Computed values

According to DFT (LDA), AgCu2Sn(010) (space group P21/m) (4.3 Å thick) has a mean NN distance of 2.580 angstrom, a separation of the film's two opposite outermost atomic planes of 2.509 angstrom and a closest atom–atom distance of 2.450 angstrom.

According to DFT-PBEsol, CeMn2Ge2(100) (space group I4/mmm) (3.9 Å thick) (remark: doubtful) has a mean NN distance of 2.496 angstrom, a separation of the film's two opposite outermost atomic planes of 2.620 angstrom and a closest atom–atom distance of 2.389 angstrom.

According to PBE+D3(BJ), a sheet of ZrSnSe4 (space group P2/m) (2 layers) has a mean NN distance of 2.694 angstrom, a thickness excluding van der Waals radii of 9.312 angstrom and an average spacing between adjacent layers of 6.099 angstrom.

According to DFT-PBE, Pb3Se2Te(100) (space group Immm) (8.9 Å thick) has a mean NN distance of 2.924 angstrom, a separation of the film's two opposite outermost atomic planes of 7.057 angstrom and a closest atom–atom distance of 2.876 angstrom.